Simulation summary

| Formula | Theory | Remark | Reaction threshold energy from thermochemistry at 0 K [eV] |
|---|---|---|---|
| gas-phase EI fragmentation CHFClBr + e⁻ → [CHClBr]⁺ + F + 2e⁻ | B2GP-PLYP-D3(BJ)//ωB97X-D3(BJ) | this method's mean absolute error is over its lab check's limit | 12.64 |
| gas-phase dissociative electron attachment e⁻ + BMe2Br → BMe2 + Br⁻ | B2GP-PLYP-D3(BJ)//ωB97X-D3(BJ) | not checked against measurements | 1.27 |
| gas-phase dissociative ionization e⁻ + TaCl4(OMe) → TaCl3(OMe)⁺ + Cl + 2 e⁻ | PBE0-D3(BJ)//ωB97X-D3(BJ) | not checked against measurements | 10.30 |
| gas-phase dissociative electron attachment e⁻ + SnEt2Cl2 → SnEt2Cl + Cl⁻ | ωB97M-V//ωB97X-D3(BJ) | not checked against measurements | 0.50 |
| gas-phase EI fragmentation NBr2 + e⁻ → [NBr]⁺ + Br + 2e⁻ | ωB97M-V//ωB97X-D3(BJ) | not checked against measurements | 11.96 |
| the gas-phase dissociative ionization e⁻ + Hf(iPr)Cl3 → HfCl3 + iPr⁺ + 2 e⁻ | B2GP-PLYP-D3(BJ)//ωB97X-D3(BJ) | not checked against measurements | 10.41 |
| O⁻ + GaH⁺ ion-pair channel of gas-phase Ga(O)H under electron impact | B2GP-PLYP-D3(BJ)//ωB97X-D3(BJ) | not checked against measurements | 11.43 |
| gas-phase ion-pair formation e⁻ + Rh(NMe2)2 → Rh(NMe2)⁺ + NMe2⁻ + e⁻ | PBE0-D3(BJ)//ωB97X-D3(BJ) | not checked against measurements; a ground state's spin is unsure | 8.88 |
| gas-phase dissociative electron attachment e⁻ + SiCpF2 → SiF2 + Cp⁻ | r2SCAN-D4//ωB97X-D3(BJ) | not checked against measurements | -0.49 |
| gas-phase dissociative ionization e⁻ + IrCp(CO)(NMe3) → IrCp(NMe3)⁺ (rearranged) + CO + 2 e⁻ | B2GP-PLYP-D3(BJ)//ωB97X-D3(BJ) | not checked against measurements | 8.41 |
| gas-phase electron-impact dissociative ionization TiHCl3 + e⁻ → Cl⁺ + TiHCl2 + 2e⁻ | r2SCAN-D4//ωB97X-D3(BJ) | not checked against measurements | 17.49 |
| the gas-phase dissociative ionization e⁻ + AlCl3(CO) → AlCl2(CO) + Cl⁺ + 2 e⁻ | CCSD(T)//ωB97X-D3(BJ) | not checked against measurements | 18.06 |
| the gas-phase ion-pair formation e⁻ + borazine → H5B3N3⁺ (SMILES [B]1NBNBN1) + H⁻ + e⁻ | r2SCAN-D4//ωB97X-D3(BJ) | not checked against measurements | 10.52 |
| gas-phase dissociative electron attachment e⁻ + InMe(AsH3) → In(AsH3)⁻ + CH3 | ωB97M-V//ωB97X-D3(BJ) | not checked against measurements | 2.00 |
| gas-phase ion-pair formation e⁻ + LaCl2(SMe) → LaCl(SMe)⁺ + Cl⁻ + e⁻ | PBE0-D3(BJ)//ωB97X-D3(BJ) | not checked against measurements | 7.27 |
| OH⁺ + GeF(OH) + 2e⁻ fragmentation channel of gas-phase GeF(OH)2 under electron impact | PBE0-D3(BJ)//ωB97X-D3(BJ) | not checked against measurements | 14.94 |
| gas-phase dissociative electron attachment e⁻ + RhMeCl2 → RhCl2⁻ + CH3 | PBE0-D3(BJ)//ωB97X-D3(BJ) | not checked against measurements; a ground state's spin is unsure | -1.24 |
| gas-phase dissociative electron attachment e⁻ + WO2(NMe2) → WO2 + NMe2⁻ | B2GP-PLYP-D3(BJ)//ωB97X-D3(BJ) | not checked against measurements | 3.98 |
| gas-phase ion-pair formation e⁻ + SiMe3(CH2Ph) → SiMe2(CH2Ph)⁺ (rearranged) + CH3⁻ + e⁻ | ωB97M-V//ωB97X-D3(BJ) | not checked against measurements | 9.62 |
| the gas-phase dissociative ionization e⁻ + BBrI2 → BI2 + Br⁺ + 2 e⁻ | PBE0-D3(BJ)//ωB97X-D3(BJ) | not checked against measurements | 15.88 |
| the gas-phase dissociative electron attachment e⁻ + V(NMe2)3 → V(NMe2)2 + NMe2⁻ | ωB97M-V//ωB97X-D3(BJ) | not checked against measurements | 2.57 |
| dissociative (e,2e) ionization of gas-phase Al(OAc) to Al⁺ and neutral OAc | r2SCAN-D4//ωB97X-D3(BJ) | not checked against measurements | 11.14 |
| the gas-phase dissociative ionization e⁻ + TaCl4(NEt2) → TaCl4 + NEt2⁺ (rearranged) + 2 e⁻ | r2SCAN-D4//ωB97X-D3(BJ) | not checked against measurements | 8.44 |
| gas-phase dissociative electron attachment e⁻ + In(O)Me → InO⁻ + CH3 | ωB97M-V//ωB97X-D3(BJ) | not checked against measurements | 0.05 |